| crystal | symmetry | functional | remark | result |
|---|---|---|---|---|
| CsMg(NH)(NH2) | Pnma, #62 | r2SCAN+rVV10 | - | volume per atom 13.5 Å³/atom |
| Ba3BiFe2O8 | P-3m1, #164 | r2SCAN+U | has imaginary modes | largest imaginary phonon frequency -101 cm^-1; ω_max 821 cm^-1; zone-center wavenumber νLO of the highest longitudinal mode 815 cm^-1 |